Calculated properties

We ran r2SCAN+rVV10//rev-vdW-DF2 on the CH<sub>3</sub>CH(CH<sub>3</sub>)OH* → CH<sub>3</sub>C(CH<sub>3</sub>)OH* + H* step on the (0001) facet of Ru precovered with 1.3 DMPD per nm² (1.59 nm² cell, dmpd: 2,4-dimethylpentadienyl) (remark: the same calculation in rev-vdW-DF2 missed its lab check on clean surfaces' barriers; any barrier to entering the layer is left out) and found that its transition-state energy relative to the gas-phase reactant is -0.14 eV.